Computed values

Calculations on Ga5Mn2Sc (I4/mmm) (spins alternating (101) planes) with TM yield a theoretical bandgap energy of 0.0 eV.
Calculations on I6NaTa (C2/m) with PET-OMat-S+D3(BJ) (machine-learned potential) yield an atomic volume of 38 Å^3/atom.
With rVV10, we obtain for C16H11ISe (P1) an atomic volume of 12 Å^3/atom.
With HSE06, we obtain for AgAuS4 (P2/c) a theoretical minimum direct band gap of 1.742 eV.
Calculations on HgN6 (P2_1/c) (+1.5% biaxial strain in the (100) plane) with rev-vdW-DF2 (remark: doubtful) yield an electron band mass of 7.77 m₀.
With HSE06, we obtain for LuMgNi2P2 (P-3m1) (on the lattice of MgLaNi2P2) an average DOS within approximately ±0.2 eV of the Fermi level of 0.461 states/eV per atom.
Calculations on a sheet of ScCl3 with HSEsol yield an EA of 3.7 eV.
With PBEsol, we obtain for CdPb4Se5 (I4/mmm) (on the lattice of CdSn4Se5) a second-order elastic constant C44 of 13.17 GPa, a Poisson's ratio (Voigt–Reuss–Hill average) of 0.315, an isotropic aggregate VP of 3.600 km/s, an aggregate shear-wave velocity VS of 1.872 km/s and a ΘD (elastic) of 211.7 K.
With rev-vdW-DF2, we obtain for ordered Mo0.25W0.75Se1.75Te0.25 (P3m1) a reciprocal of the direction-averaged inverse hole effective mass of 1.302 m₀.
With PBEsol, we obtain for Cd5HgSSe5 (R3) a theoretical minimum direct band gap of 0.287 eV.
With HISS, we obtain for Hg2S7Zn5 (R3m) an electron band mass of 0.24 m₀.
With r²SCAN, we obtain for Au2GaMg2 (Immm) an enthalpy of formation of -0.4 eV atom⁻¹.
Calculations on post-perovskite magnesium metasilicate (-1% biaxial strain in the (001) plane) with rigid-ion Morse (force field) yield an E(ε) − E(0) of 2.189 meV atom⁻¹ and an average in-plane stress (tensile positive) of -4.161 GPa.
Calculations on Mn3Si (Fm-3m) with r2SCAN+rVV10 yield an enthalpy of formation of -0.1 eV atom⁻¹. In the lab, it shows a formation enthalpy of -137 kJ/mol, or -0.356 eV/atom (298 K).
Calculations on Ru2IrCo3Ni2 (Pmmm) (+1.5% biaxial strain in the (001) plane, other dimensions held) with LDA yield an average DOS within approximately ±0.2 eV of the Fermi level of 1.382 states/eV per atom, a spin polarization around the Fermi energy of -12.26 % and a largest single-site spin moment (m_max) of 1.444 μB.
With MACE-MPA-0 (machine-learned potential), we obtain for Mn7S2Te5 (R3m) an atomic volume of 30 Å^3/atom.
Calculations on LaMnPdSb2 (P4/nmm) with TASK yield a magnetization M of 0.8 μ_B/atom.
Calculations on ordered SnS0.25Se1.5Te0.25 (P3m1) with r2SCAN+D3(BJ) yield an incompressibility of 32 GPa.
With MACE-MPA-0 (machine-learned potential), we obtain for Cd2FeSeTe2 (C2/m) an incompressibility of 42 GPa.
Calculations on AgIr3Pt2 (Cm) with GAM (remark: doubtful: it includes the strain energy of another functional's geometry) yield an enthalpy of formation of 0.2 eV atom⁻¹.
With LAK, we obtain for Ge6SiSn7 (R3m) (remark: doubtful: it includes the strain energy of another functional's geometry) an enthalpy of formation of 0.1 eV atom⁻¹.
Calculations on AgBC4N4 (silver tetracyanoborate) (P-43m) with HSE12 yield a theoretical minimum direct band gap of 6.680 eV and a median optical transition energy E_med of 10.36 eV.
With PET-OMat-S (machine-learned potential), we obtain for InGa6P7 (I-4m2) a VRH shear modulus G of 45.32 GPa, an E_VRH of 112.6 GPa, a second-order elastic constant C11 of 140.2 GPa, a second-order elastic constant C12 of 25.16 GPa, a second-order elastic constant C13 of 52.04 GPa and a second-order elastic constant C33 of 116.0 GPa.
With TM, we obtain for CuCrTe2 (R-3m) (at 8 GPa) a magnetization M of 0.6 μ_B/atom.